MgWF6 (R-3) was studied in r2SCAN+U and HSE06, where its frequency ω of the strongest infrared-active mode equals 530 1/cm, its highest infrared intensity among the vibrational modes equals 1035 km/mol, its infrared intensity sum equals 2417 km/mol and its highest polar longitudinal optical phonon frequency equals 665 1/cm.

Within r2SCAN+rVV10 and r2SCAN, Ag3InGa2Se6 (I-4, No. 82) is found to have a frequency ω of the strongest infrared-active mode of 242 1/cm, a highest infrared intensity among the vibrational modes of 501 km/mol, an infrared intensity sum of 1909 km/mol and a highest polar longitudinal optical phonon frequency of 260 1/cm.

Within r2SCAN+rVV10 and r2SCAN, Ge2SeS (P21/m, No. 11) is found to have a frequency ω of the strongest infrared-active mode of 218 1/cm, a highest infrared intensity among the vibrational modes of 377 km/mol, an infrared intensity sum of 1602 km/mol and a highest polar longitudinal optical phonon frequency of 317 1/cm.

Within r2SCAN+rVV10 and r2SCAN, Ba5SrTe6 (C2/m, No. 12) is found to have a frequency ω of the strongest infrared-active mode of 103 1/cm, a highest infrared intensity among the vibrational modes of 459 km/mol, an infrared intensity sum of 1727 km/mol and a highest polar longitudinal optical phonon frequency of 145 1/cm.

Hg2PO3F (Ibam, No. 72) was studied in r²SCAN, where its frequency ω of the strongest infrared-active mode equals 1030 1/cm, its highest infrared intensity among the vibrational modes equals 1270 km/mol, its infrared intensity sum equals 4592 km/mol and its highest polar longitudinal optical phonon frequency equals 1171 1/cm.

Within r2SCAN+rVV10 and r2SCAN, C4H2N5O6Rb (Pc, No. 7) is found to have a frequency ω of the strongest infrared-active mode of 2866 1/cm, a highest infrared intensity among the vibrational modes of 2379 km/mol, an infrared intensity sum of 11646 km/mol and a highest polar longitudinal optical phonon frequency of 3254 1/cm.

Within r2SCAN+U and HSE06, TiVO3 (R3c, No. 161) is found to have a frequency ω of the strongest infrared-active mode of 437 1/cm, a highest infrared intensity among the vibrational modes of 1998 km/mol, an infrared intensity sum of 7048 km/mol and a highest polar longitudinal optical phonon frequency of 677 1/cm.

Within r²SCAN, Y4O4Se3 (Amm2, No. 38) is found to have a frequency ω of the strongest infrared-active mode of 362 1/cm, a highest infrared intensity among the vibrational modes of 2412 km/mol, an infrared intensity sum of 8403 km/mol and a highest polar longitudinal optical phonon frequency of 553 1/cm.

rock salt SrO was studied in r²SCAN, where its frequency ω of the strongest infrared-active mode equals 214 1/cm, its highest infrared intensity among the vibrational modes equals 1259 km/mol, its infrared intensity sum equals 1259 km/mol and its highest polar longitudinal optical phonon frequency equals 470 1/cm. Experimentally, it has a zone-centre LO phonon of 487 cm⁻¹ (approximate, from high-frequency cut-off, second-order Raman).

Within r2SCAN+U and HSE06, FeOF (P42/m, No. 84) is found to have a frequency ω of the strongest infrared-active mode of 446 1/cm, a highest infrared intensity among the vibrational modes of 647 km/mol, an infrared intensity sum of 1948 km/mol and a highest polar longitudinal optical phonon frequency of 753 1/cm.

Within r2SCAN+U and HSE06, Zn2Co3O8 (P63mc, No. 186) is found to have a frequency ω of the strongest infrared-active mode of 593 1/cm, a highest infrared intensity among the vibrational modes of 2834 km/mol, an infrared intensity sum of 9245 km/mol and a highest polar longitudinal optical phonon frequency of 744 1/cm.

Within r²SCAN, CdZnS2 (P3m1, No. 156) is found to have a frequency ω of the strongest infrared-active mode of 234 1/cm, a highest infrared intensity among the vibrational modes of 554 km/mol, an infrared intensity sum of 1099 km/mol and a highest polar longitudinal optical phonon frequency of 340 1/cm.

BaCa2O3 (P-3m1, No. 164) was studied in r²SCAN, where its frequency ω of the strongest infrared-active mode equals 211 1/cm, its highest infrared intensity among the vibrational modes equals 2586 km/mol, its infrared intensity sum equals 4383 km/mol and its highest polar longitudinal optical phonon frequency equals 515 1/cm.

Within r2SCAN+rVV10 and r2SCAN, ScOBr (Pmmn, No. 59) is found to have a frequency ω of the strongest infrared-active mode of 433 1/cm, a highest infrared intensity among the vibrational modes of 929 km/mol, an infrared intensity sum of 2108 km/mol and a highest polar longitudinal optical phonon frequency of 640 1/cm.

Within r2SCAN+rVV10 and r2SCAN, Ba2Ag2HfSe5 (C2/m) is found to have a frequency ω of the strongest infrared-active mode of 101 1/cm, a highest infrared intensity among the vibrational modes of 634 km/mol, an infrared intensity sum of 2708 km/mol and a highest polar longitudinal optical phonon frequency of 211 1/cm.

FePdF6 (R-3, No. 148) was studied in r2SCAN+U and HSE06, where its frequency ω of the strongest infrared-active mode equals 504 1/cm, its highest infrared intensity among the vibrational modes equals 1525 km/mol, its infrared intensity sum equals 3372 km/mol and its highest polar longitudinal optical phonon frequency equals 646 1/cm.

Within r²SCAN, CeHf3O8 (P-1, No. 2) is found to have a frequency ω of the strongest infrared-active mode of 300 1/cm, a highest infrared intensity among the vibrational modes of 2157 km/mol, an infrared intensity sum of 13587 km/mol and a highest polar longitudinal optical phonon frequency of 743 1/cm.

CoTiTeO6 (P-31c) was studied in r2SCAN+U and HSE06, where its frequency ω of the strongest infrared-active mode equals 323 1/cm, its highest infrared intensity among the vibrational modes equals 2838 km/mol, its infrared intensity sum equals 8619 km/mol and its highest polar longitudinal optical phonon frequency equals 753 1/cm.

Within r2SCAN+rVV10 and r2SCAN, SiTeS (P21/c, No. 14) is found to have a frequency ω of the strongest infrared-active mode of 427 1/cm, a highest infrared intensity among the vibrational modes of 394 km/mol, an infrared intensity sum of 964 km/mol and a highest polar longitudinal optical phonon frequency of 573 1/cm.

Within r²SCAN, TiFeIrAl (F-43m, No. 216) is found to have a frequency ω of the strongest infrared-active mode of 279 1/cm, a highest infrared intensity among the vibrational modes of 3368 km/mol, an infrared intensity sum of 4043 km/mol and a highest polar longitudinal optical phonon frequency of 368 1/cm.

CuPtF6 (P-1, No. 2) was studied in r2SCAN and HSE06, where its frequency ω of the strongest infrared-active mode equals 562 1/cm, its highest infrared intensity among the vibrational modes equals 569 km/mol, its infrared intensity sum equals 1887 km/mol and its highest polar longitudinal optical phonon frequency equals 654 1/cm.

CsCuO2 (Cmcm, No. 63) was studied in r²SCAN, where its frequency ω of the strongest infrared-active mode equals 612 1/cm, its highest infrared intensity among the vibrational modes equals 1207 km/mol, its infrared intensity sum equals 1520 km/mol and its highest polar longitudinal optical phonon frequency equals 710 1/cm.

Within r2SCAN+rVV10 and r2SCAN, AgBiO2 (P21/m, No. 11) is found to have a frequency ω of the strongest infrared-active mode of 190 1/cm, a highest infrared intensity among the vibrational modes of 858 km/mol, an infrared intensity sum of 2750 km/mol and a highest polar longitudinal optical phonon frequency of 627 1/cm.

glaserite-type K3ErV2O8 (P-3m1, No. 164) was studied in r²SCAN, where its frequency ω of the strongest infrared-active mode equals 761 1/cm, its highest infrared intensity among the vibrational modes equals 6216 km/mol, its infrared intensity sum equals 10872 km/mol and its highest polar longitudinal optical phonon frequency equals 1011 1/cm.

CsTmSiS4 (P212121, No. 19) was studied in r2SCAN+rVV10 and r2SCAN, where its frequency ω of the strongest infrared-active mode equals 552 1/cm, its highest infrared intensity among the vibrational modes equals 409 km/mol, its infrared intensity sum equals 2140 km/mol and its highest polar longitudinal optical phonon frequency equals 589 1/cm.

Within r²SCAN, Rb2W2O7 (P21/c, No. 14) is found to have a frequency ω of the strongest infrared-active mode of 732 1/cm, a highest infrared intensity among the vibrational modes of 3102 km/mol, an infrared intensity sum of 11809 km/mol and a highest polar longitudinal optical phonon frequency of 921 1/cm.

SnB5O7F3 (Cmc21, No. 36) was studied in r²SCAN, where its frequency ω of the strongest infrared-active mode equals 1003 1/cm, its highest infrared intensity among the vibrational modes equals 2857 km/mol, its infrared intensity sum equals 14705 km/mol and its highest polar longitudinal optical phonon frequency equals 1484 1/cm.

Within r2SCAN+rVV10 and r2SCAN, In2Ta3Cl9 (C2/m) is found to have a frequency ω of the strongest infrared-active mode of 214 1/cm, a highest infrared intensity among the vibrational modes of 231 km/mol, an infrared intensity sum of 1918 km/mol and a highest polar longitudinal optical phonon frequency of 330 1/cm.

Within r²SCAN, marcasite-type FeP2 (Pnnm, No. 58) is found to have a frequency ω of the strongest infrared-active mode of 319 1/cm, a highest infrared intensity among the vibrational modes of 1527 km/mol, an infrared intensity sum of 3381 km/mol and a highest polar longitudinal optical phonon frequency of 498 1/cm.

C6H8MnN8O4 (Pnnm, No. 58) was studied in r2SCAN+rVV10 and HSE06, where its frequency ω of the strongest infrared-active mode equals 1627 1/cm, its highest infrared intensity among the vibrational modes equals 2464 km/mol, its infrared intensity sum equals 8060 km/mol and its highest polar longitudinal optical phonon frequency equals 3459 1/cm.

Within r²SCAN, AlSnSbO6 (P-31c) is found to have a frequency ω of the strongest infrared-active mode of 545 1/cm, a highest infrared intensity among the vibrational modes of 3019 km/mol, an infrared intensity sum of 7083 km/mol and a highest polar longitudinal optical phonon frequency of 785 1/cm.

Within r²SCAN, Ca5Ta4O15 (P-3c1, No. 165) is found to have a frequency ω of the strongest infrared-active mode of 583 1/cm, a highest infrared intensity among the vibrational modes of 4968 km/mol, an infrared intensity sum of 29228 km/mol and a highest polar longitudinal optical phonon frequency of 881 1/cm.